| crystal | space group | system | method | mean atomic volume [Å³/atom] |
|---|---|---|---|---|
| Ca₈Co | Fm-3m | ε_[110] = +0.75%, uniaxial | PET-OMAD-S (machine-learned potential) | 36.6 |